First-principles data

RaCd2Sb2 (P-3m1), (11-20) surface, 12.0 Å film / DFT-HSE06 / ionization potential 3.93 eV
HfS₂Br₂ (C2/m, monoclinic), two-dimensional (2D) nanosheet, 1L / DFT (LDA) / ionization potential 6.25 eV
marrite (PbAgAsS₃), (001)-oriented surface, 7.2 Å thick film / DFT-r2SCAN / ionization potential 5.30 eV
Sn₄CdTe₅ (I4, tetragonal), (110)-oriented surface, 13.9 Å thick film / DFT-PBEsol / ionization potential 4.19 eV
HgRbBr₃ (C2/m, monoclinic), (001)-oriented surface, 20.4 Å thick film / DFT (LDA) / ionization potential 6.39 eV
NbAlO₄ (C2/c, monoclinic), (110)-oriented surface, 8.6 Å thick film / DFT (LDA) / ionization potential 6.55 eV
HfRb₂Cl₆, thin (10-11)-oriented layer, approx. thickness: 12 Å, orientation: {111} (parent cubic basis), substitution: K for outermost Rb / HSE12 (remark: doubtful: the cells may differ in a second way, such as a distortion that only some of them made, so their differences needn't come from the stated change) / ionization potential 8.49 eV
TiBr₂ (C2/m, monoclinic), two-dimensional (2D) nanosheet, 4L / TASK / ionization potential 4.30 eV
CdGeTeO₆ (P312, trigonal), (11-20)-oriented surface, 7.6 Å thick film / HISS / ionization potential 9.01 eV
BiCuSrS₃ (P2₁/m, monoclinic), (010)-oriented surface, 7.9 Å thick film / DFT-r2SCAN / ionization potential 4.49 eV
SrZn2F6 (C2/m), (010) surface, 8.0 Å film / DFT (LDA) / ionization potential 7.53 eV
Sn3S4Se2, sheet / rSCAN / ionization potential 6.58 eV
CdPb₂SeTe₂ (P3m1, trigonal), (11-20)-oriented surface, 4.4 Å thick film / BLYP / ionization potential 4.65 eV
TaMoReSe6 (Cm), sheet, 2 layers / rVV10 (remark: doubtful) / ionization potential 5.05 eV
Cs2NaCrF6 (Fm-3m), (110) surface, 9.2 Å film / DFT-r2SCAN / ionization potential 5.19 eV
CdSnAsSb (Cc), (010) surface, 4.5 Å film / HSEsol / ionization potential 5.46 eV
TiVLiSe₄ (Cm, monoclinic), (010)-oriented surface, 8.7 Å thick film / MS-PBEl (remark: doubtful) / ionization potential 5.13 eV
RhZnF₆ (R-3, rhombohedral), (10-10)-oriented surface, 7.2 Å thick film / DFT-r2SCAN / ionization potential 8.12 eV
VTiO₄ (P2₁/m, monoclinic), (001)-oriented surface, 17.9 Å thick film / LDA+U / ionization potential 5.05 eV
HgCd₂Te₃, thin (010)-oriented layer, approx. thickness: 14 Å, orientation: {110} (parent cubic basis), substitution: Se for outermost Te / DFT (LDA) / ionization potential 5.40 eV
HfNAt (Pmmn, orthorhombic), two-dimensional (2D) nanosheet, 1L / HSE06+D3 / ionization potential 5.59 eV
SrSn2Se3, (010) film, about 11 Å thick (on the ordered crystal's own axes), with S for the outermost Se / optB88-vdW / ionization potential 4.40 eV
Cs4KAu5 (P4/mmm), (110) surface, 8.8 Å film / WC / ionization potential 3.26 eV
Y2S3 (Pnma), (010) surface, 7.7 Å film / TASK / ionization potential 6.12 eV
ordered Mg₀.₅Zn₀.₅S (Pmc2₁, orthorhombic), (010)-oriented surface, 13.5 Å thick film / DFT-r2SCAN / ionization potential 6.29 eV
Zn₂CdMg₂Se₅ (I-4m2, tetragonal), (100)-oriented surface, 6.2 Å thick film / DFT-r2SCAN / ionization potential 5.82 eV
WYN₃ (Ama2, orthorhombic), (010)-oriented surface, 7.2 Å thick film / optPBE-vdW / ionization potential 4.90 eV
ThCl₄ (I4₁/a, tetragonal), (100)-oriented surface, 12.9 Å thick film / DFT-r2SCAN / ionization potential 8.63 eV
Zr₂SrBaO₆ (I-42m, tetragonal), (100)-oriented surface, 5.8 Å thick film / TPSS / ionization potential 5.07 eV
LaCuO3 (Pbcm), (010) surface, 6.3 Å film / WC / ionization potential 4.62 eV
InGaTe2 (I4/mcm), (101) surface, 5.2 Å film / DFT-HSE06 / ionization potential 4.85 eV
Cd₂GeSe₄ (I-42m, tetragonal), (101)-oriented surface, 10.5 Å thick film / DFT-HSE06 / ionization potential 6.43 eV